DFT results

Calculations on Pd2Pt6Ga (space group Imm2, No. 44) with DFT (r2SCAN) yield a mass density of 17.88 g/cm^3, an average nearest-neighbour interatomic distance of 2.728 Å, a unit-cell parameter a of 3.917 Å, a unit-cell edge length b of 8.299 Å, a cell length c of 8.302 Å and a ⟨d⟩ from the Ga site to its 12 NNs of 2.742 Å.
With DFT (LDA), we obtain for PdTe2Br6 (space group P-1, No. 2) (remark: doubtful: it includes the strain energy of another functional's geometry) a ΔEf of -0.57 eV atom⁻¹.
Calculations on Li3AcSb2 (space group P-3m1, No. 164) with DFT (r2SCAN) yield a computed smallest direct gap of 1.086 eV.
Calculations on ScTe (space group P63/mmc, No. 194) (+1% equibiaxial strain in (0001)) with DFT (r2SCAN) yield an average DOS within approximately ±0.2 eV of the Fermi level of 0.600 states/eV per atom, a strain energy of 1.358 meV per atom and an average in-plane normal stress (+ tensile, − compressive) of 0.865 GPa.
Calculations on VW4S6Se4 (space group P3m1, No. 156) with DFT (LDA) (remark: doubtful: it includes the strain energy of another functional's geometry) yield a ΔEf of -0.64 eV atom⁻¹.
Calculations on Ba3SrTa4Ir4 (space group I4mm) with SG4 yield a ΔEf of -0.22 eV atom⁻¹.
Calculations on C4H8N2O2Se (space group P-1, No. 2) (at p = 4.5 GPa) with r²SCAN+D3(BJ)-ATM yield a computed energy band gap of 2.26 eV.
With MACE-MPA-0 (machine-learned potential), we obtain for Hf3V2C4N (space group R3m, No. 160) a volume of 11.1 Å³ per atom.
With DFT (LDA), we obtain for C6H14N4O6 (space group P21/c, No. 14) (remark: doubtful) a directionally averaged hole effective mass (harmonic mean) of 5.862 m0.
With DFT (r2SCAN), we obtain for Sr4In2Zn6Sn3Ge5 (space group Fmm2, No. 42) (-0.75% equibiaxial strain in (001)) a unit-cell parameter a of 9.096 Å, a unit-cell edge length b of 9.202 Å, a cell length c of 21.86 Å, a mass density of 6.142 g/cm^3, an average nearest-neighbour interatomic distance of 2.770 Å and a shortest Zn–X distance (X in the first shell) of 2.465 Å.
Calculations on V2AuAl (space group I4/mmm, No. 139) (constrained to the Ta2AuAl lattice) with rSCAN yield an average DOS within approximately ±0.2 eV of the Fermi level of 0.903 states/eV per atom and a mean carrier speed at the Fermi energy of 2.754 10⁵ m/s.
Calculations on TlPtPO6 (space group P312) with MACE-MPA-0 (machine-learned potential) yield a C44 of 31.59 GPa, a Poisson's ratio (Voigt–Reuss–Hill average) of 0.301, a longitudinal sound velocity vl (polycrystalline) of 4.637 km/s, an isotropic aggregate VS of 2.476 km/s and a Debye characteristic temperature from elastic data of 362.6 K.